- InGaZnO₄ (amorphous), O atom (bonded to 2 In and 2 Ga; 2.43 Å from the defect) at interstitial H (charge +1; as a hydroxyl; nearest metals Zn at 2.2 Å, Ga at 2.3 Å, In at 2.4 Å, In at 2.6 Å and Zn at 2.7 Å): r²SCAN (remark: not checked against measurements; a learned potential made the glass; without the cell's charged background, about 0.2 eV higher per unit of positive charge; with the core hole its sign may differ) O 1s binding energy shift in the initial-state approximation, relative to the O mean in the pristine film 0.68 eV, initial-state O 1s core-level binding energy shift relative to the same atom in the defect-free structure 0.06 eV
- amorphous In-Ga-Zn oxide (In:Ga:Zn = 2:1:1), O atom (bonded to 3 In; 3.33 Å from the defect) at interstitial H (charge -1; as H on metal; nearest metals Ga at 1.5 Å, In at 2.3 Å, In at 2.9 Å, In at 3.1 Å and In at 3.3 Å): r²SCAN (remark: not checked against measurements; a learned potential made the glass; usually not the lowest form at this charge; includes a lasting rearrangement of the glass; without the cell's charged background, about 0.2 eV higher per unit of positive charge; with the core hole its sign may differ) O 1s binding energy shift in the initial-state approximation, relative to the O mean in the pristine film -0.24 eV, initial-state O 1s core-level binding energy shift relative to the same atom in the defect-free structure 0.02 eV
- In₂O₃ (amorphous), O atom (bonded to 4 In; 3.49 Å from the defect) at an O vacancy (charge +2; the missing O was bonded to 3 In; nearest metals In at 2.2 Å, In at 2.4 Å, In at 2.6 Å, In at 3.2 Å and In at 3.6 Å): r²SCAN (remark: not checked against measurements; a learned potential made the glass; without the cell's charged background, about 0.2 eV higher per unit of positive charge; with the core hole its sign may differ) O 1s binding energy shift in the initial-state approximation, relative to the O mean in the pristine film 0.12 eV, initial-state O 1s core-level binding energy shift relative to the same atom in the defect-free structure 0.07 eV
- amorphous InGaZnO_x (In/Ga/Zn molar ratio 10/1/1), O atom (bonded to 4 In; 2.79 Å from the defect) at an O vacancy holding one H (charge -1; as H on metal; the missing O was bonded to 2 In and 1 Ga; nearest metals Ga at 2.0 Å, In at 2.7 Å, In at 3.0 Å, In at 3.1 Å and In at 3.4 Å): r²SCAN (remark: not checked against measurements; a learned potential made the glass; it may ionize in a larger cell; metals trap two of the electrons, and in HSE06 such forms are almost never as stable as charge +1; includes a lasting rearrangement of the glass; without the cell's charged background, about 0.2 eV higher per unit of positive charge; with the core hole its sign may differ) O 1s binding energy shift in the initial-state approximation, relative to the O mean in the pristine film 1.08 eV, initial-state O 1s core-level binding energy shift relative to the same atom in the defect-free structure 0.63 eV
- amorphous In-Ga oxide (In:Ga = 1:1), O atom (bonded to 1 In and 2 Ga; 3.22 Å from the defect) at an O vacancy (charge +2; the missing O was bonded to 2 In and 1 Ga; nearest metals In at 2.2 Å, In at 2.4 Å, Ga at 2.8 Å, Ga at 3.1 Å and Ga at 3.4 Å): r²SCAN (remark: not checked against measurements; a learned potential made the glass; includes a lasting rearrangement of the glass; without the cell's charged background, about 0.2 eV higher per unit of positive charge; with the core hole its sign may differ) O 1s binding energy shift in the initial-state approximation, relative to the O mean in the pristine film 0.25 eV, initial-state O 1s core-level binding energy shift relative to the same atom in the defect-free structure 0.18 eV
- amorphous InGaZnO_x (In/Ga/Zn molar ratio 3/1/1), O atom (bonded to 3 In and 1 Zn; 3.85 Å from the defect) at interstitial H (charge -1; as a hydroxyl; nearest metals In at 2.6 Å, In at 2.6 Å, In at 3.2 Å, Ga at 3.3 Å and Zn at 3.7 Å): r²SCAN (remark: not checked against measurements; a learned potential made the glass; metals trap two of the electrons, and in HSE06 such forms are almost never as stable as charge +1; without the cell's charged background, about 0.2 eV higher per unit of positive charge; with the core hole its sign may differ) O 1s binding energy shift in the initial-state approximation, relative to the O mean in the pristine film 0.18 eV, initial-state O 1s core-level binding energy shift relative to the same atom in the defect-free structure -0.05 eV
- amorphous InGaZnO_x (In/Ga/Zn molar ratio 1/3/2), O atom (bonded to 1 In, 1 Ga and 1 Zn; 1.78 Å from the defect) at interstitial H (charge -1; as a hydroxyl; nearest metals Ga at 2.4 Å, In at 2.7 Å, In at 2.8 Å, Ga at 3.1 Å and Zn at 3.4 Å): r²SCAN (remark: not checked against measurements; a learned potential made the glass; metals trap two of the electrons, and in HSE06 such forms are almost never as stable as charge +1; without the cell's charged background, about 0.2 eV higher per unit of positive charge; with the core hole its sign may differ) O 1s binding energy shift in the initial-state approximation, relative to the O mean in the pristine film -0.12 eV, initial-state O 1s core-level binding energy shift relative to the same atom in the defect-free structure 0.54 eV